## Fe1 Ga2 Ti2 [P4/mbm], biaxially strained by -3% in the (001) plane
PBEsol+DMFT results
largest lasting moment of a d shell in the paramagnet: 0.887 μB
largest instantaneous moment of a d shell: 1.974 μB
mass enhancement of the quasiparticles: 1.844

## Al2 Pd3 Sn3 [R-3m]
PBEsol+DMFT results
largest lasting moment of a d shell in the paramagnet: 0.013 μB
largest instantaneous moment of a d shell: 0.676 μB
mass enhancement of the quasiparticles: 1.008

## Rb2TiBr5 [P4/mmm]
PBEsol+DMFT results
largest lasting moment of a d shell in the paramagnet: 1.006 μB
largest instantaneous moment of a d shell: 1.448 μB

## alpha-V3S
PBEsol+DMFT results
largest lasting moment of a d shell in the paramagnet: 0.227 μB
largest instantaneous moment of a d shell: 1.903 μB
mass enhancement of the quasiparticles: 1.332

## calcium nickel nitride [P4/mmm], uniaxial strain ε = -1.6% along [001]
PBEsol+DMFT results
largest lasting moment of a d shell in the paramagnet: 0.143 μB
largest instantaneous moment of a d shell: 1.019 μB
mass enhancement of the quasiparticles: 1.391

## Co1 Ni5 [P-62m]
PBEsol+DMFT results
largest lasting moment of a d shell in the paramagnet: 1.270 μB
largest instantaneous moment of a d shell: 1.754 μB
mass enhancement of the quasiparticles: 2.462

## Sr3MnFeO7 [I4mm]
PBEsol+DMFT results
largest lasting moment of a d shell in the paramagnet: 3.517 μB
largest instantaneous moment of a d shell: 3.708 μB

## Cr4Cu2CN [Pmm2], -0.75% uniaxial strain along [001]
PBEsol+DMFT results
largest lasting moment of a d shell in the paramagnet: 0.796 μB
largest instantaneous moment of a d shell: 2.231 μB
mass enhancement of the quasiparticles: 1.566

## Ba1 Fe4 O7 [P63/m], uniaxial strain ε = +2.25% along [1-100]
PBEsol+DMFT results
remark: not the ground state
largest lasting moment of a d shell in the paramagnet: 4.724 μB
largest instantaneous moment of a d shell: 4.749 μB

## Fe1 Nb1 O6 Pb2 [Fm-3m]
PBEsol+DMFT results
remark: not the ground state
largest lasting moment of a d shell in the paramagnet: 4.675 μB
largest instantaneous moment of a d shell: 4.705 μB

## Mo5V3 [Cmmm]
PBEsol+DMFT results
largest lasting moment of a d shell in the paramagnet: 0.107 μB
largest instantaneous moment of a d shell: 1.815 μB
mass enhancement of the quasiparticles: 1.148

## As1 In1 Ni5 [P4/mmm]
PBEsol+DMFT results
largest lasting moment of a d shell in the paramagnet: 0.058 μB
largest instantaneous moment of a d shell: 0.985 μB
mass enhancement of the quasiparticles: 1.424

## Co3 Fe1 Ge1 [Cmcm]
PBEsol+DMFT results
largest lasting moment of a d shell in the paramagnet: 2.518 μB
largest instantaneous moment of a d shell: 2.731 μB

## Cu1 Se1 Te1 Ti6 [P-6]
PBEsol+DMFT results
largest lasting moment of a d shell in the paramagnet: 0.156 μB
largest instantaneous moment of a d shell: 1.672 μB
mass enhancement of the quasiparticles: 1.225

## Cl6 Cs2 K1 V1 [Fm-3m]
PBEsol+DMFT results
largest lasting moment of a d shell in the paramagnet: 2.019 μB
largest instantaneous moment of a d shell: 2.231 μB

## Ge2 Ta1 Ti2 V1 [Immm]
PBEsol+DMFT results
largest lasting moment of a d shell in the paramagnet: 0.202 μB
largest instantaneous moment of a d shell: 1.819 μB
mass enhancement of the quasiparticles: 1.180